r²SCAN+rVV10 gives a Pca2_1 HfO2 (100) slab in vacuum (6 cation layers) (polar axis c, 1×2 cell, bare, 2 Sm for Hf and 1 O vacancy per 51 Å² cell, dopants in the middle layers) (remark: not checked against measurements; the doped film is only metastable; includes a rearrangement of a face) an energy of solution of Sm from cubic bixbyite Sm2O3, releasing monoclinic HfO2 of 0.825 eV per Sm and an absolute value of the change in the vacuum potential jump on dopant incorporation of 0.71 eV.